Formula & Symmetry & Case & Theory & Remark & Result & expt. \\
\hline
K2CAs2 & C2/m & - & optB88-vdW & - & hole mass (harmonic mean over directions) 1.001 m_e & - \\
SnCs2Cl5Br & I4mm & - & mBEEF & doubtful & hole mass (harmonic mean over directions) 1.844 m_e & - \\
Li2ZnBr2I2 & P1 & - & r2SCAN & - & hole mass (harmonic mean over directions) 1.204 m_e; shear modulus (Hill average) 6.60 GPa; Young's modulus (Hill average) 17.08 GPa; Poisson's ratio (Hill average) 0.293; longitudinal speed of sound in a polycrystal 2.457 km/s & - \\
Sr4PBiS & I4mm & at 3 GPa & v2-sregTM & - & hole mass (harmonic mean over directions) 0.529 m_e & - \\
MnRb2Br4 & Fmmm & +2% uniaxial strain along [001], other dimensions held & PBEsol & - & hole mass (harmonic mean over directions) 1.414 m_e; largest spin moment on one atom 4.185 μB; energy relative to the unstrained cell 1.126 meV/atom; uniaxial stress, positive in tension 0.624 GPa & - \\
K4CuAgSbBi & Cm & +0.5% uniaxial strain along [001] & r2SCAN & - & hole mass (harmonic mean over directions) 1.380 m_e; energy relative to the unstrained cell 0.029 meV/atom; uniaxial stress, positive in tension 0.095 GPa & - \\
ordered GeS0.25Se0.75 & Pm & - & rev-vdW-DF2 & - & hole mass (harmonic mean over directions) 0.571 m_e & - \\
Cu2HgTiS4 & I-42m & +2.25% uniaxial strain along [100], other dimensions held & r2SCAN & doubtful & hole mass (harmonic mean over directions) 1.094 m_e & - \\
BaPdS2 & Cmcm & -3% biaxial strain in the (001) plane & PBEsol & doubtful & hole mass (harmonic mean over directions) 1.091 m_e & - \\
guanajuatite (bismuth triselenide) & - & +1.5% shear strain between [010] and [001] & r2SCAN & - & hole mass (harmonic mean over directions) 0.562 m_e; energy relative to the unstrained cell 0.449 meV/atom; shear stress 0.323 GPa & unstrained Bi2Se3 (R-3m): hole mass 0.125 m_e \\
Ga2Mg3O6 & R3m & - & PBEsol & doubtful & hole mass (harmonic mean over directions) 2.650 m_e & - \\
ZnLiKTe2 & I-4m2 & - & PBEsol & doubtful & hole mass (harmonic mean over directions) 0.632 m_e & - \\
AlIn5P5Sb & Pmm2 & +1% uniaxial strain along [100] & PBEsol & doubtful: the gap is so narrow that the bands may be inverted & hole mass (harmonic mean over directions) 0.089 m_e & - \\
NiFr2F6 & Fm-3m & +1.5% biaxial strain in the (001) plane & PBEsol & - & hole mass (harmonic mean over directions) 3.205 m_e; energy relative to the unstrained cell 0.283 meV/atom; mean in-plane stress, positive in tension 0.403 GPa & - \\
C5H5FIN & P21/m & - & LDA & doubtful & hole mass (harmonic mean over directions) 3.094 m_e & - \\
NaSrHfNbO6 & F-43m & +3% biaxial strain in the (001) plane & r2SCAN & doubtful & hole mass (harmonic mean over directions) 1.531 m_e & - \\
C2H2N4O12 & P2_1/c & - & r2SCAN+D3(BJ) & doubtful & hole mass (harmonic mean over directions) 4.001 m_e & - \\
VKCl6 & F-43m & +2% uniaxial strain along [111], other dimensions held & HSE06 & doubtful & hole mass (harmonic mean over directions) 1.964 m_e & - \\
C22H32S4 & P-1 & - & SCC-DFTB+LJ (tight binding) & doubtful & hole mass (harmonic mean over directions) 3.279 m_e & - \\
Zn3S2Te & P63mc & - & GAM & - & hole mass (harmonic mean over directions) 0.345 m_e & - \\
CuInSiTe4 & I-4 & - & rSCAN & - & hole mass (harmonic mean over directions) 0.294 m_e & - \\
BaCaSn2O6 & Amm2 & - & r2SCAN & doubtful & hole mass (harmonic mean over directions) 1.351 m_e & - \\
tin(IV) sulfide (SnS2) & Fd-3m & at 3 GPa & r2SCAN & - & hole mass (harmonic mean over directions) 0.763 m_e & - \\
Cu2MgSiS4 & I-42m & - & LDA & - & hole mass (harmonic mean over directions) 0.591 m_e; shear modulus (Hill average) 29.74 GPa; Young's modulus (Hill average) 80.50 GPa; elastic constant C11 121.7 GPa; elastic constant C12 84.90 GPa & - \\
C7H10O5 & P2_1 & at 1.5 GPa & MS-PBEl & doubtful & hole mass (harmonic mean over directions) 7.316 m_e & - \\
fergusonite LuNbO4 & C2/c & +2% uniaxial strain along [010], other dimensions held & r2SCAN+SOC & - & hole mass (harmonic mean over directions) 1.852 m_e; energy relative to the unstrained cell 3.483 meV/atom; uniaxial stress, positive in tension 4.575 GPa & - \\
Zn3SbI3 & Pm & - & optB88-vdW & - & hole mass (harmonic mean over directions) 0.235 m_e & - \\
K2LaNb5O15 & P4/mbm & - & r2SCAN & - & hole mass (harmonic mean over directions) 2.165 m_e & - \\
PbB2HfO6 & R-3 & - & r2SCAN & - & hole mass (harmonic mean over directions) 1.818 m_e; shear modulus (Hill average) 50.53 GPa; Young's modulus (Hill average) 132.7 GPa; elastic constant C11 268.5 GPa; elastic constant C12 90.72 GPa & - \\
Pt2ZrSe6 & P-31m & - & rev-vdW-DF2 & doubtful & hole mass (harmonic mean over directions) 0.597 m_e & - \\
Al2Ga2AsSb3 & C2 & - & r2SCAN & - & hole mass (harmonic mean over directions) 0.157 m_e; shear modulus (Hill average) 35.93 GPa; Young's modulus (Hill average) 89.55 GPa; Poisson's ratio (Hill average) 0.246; Vickers hardness (empirical estimate) 5.426 GPa & - \\
InKBr3 & R3 & on the lattice of KInCl3 & r2SCAN+D3(BJ) & - & hole mass (harmonic mean over directions) 0.996 m_e & - \\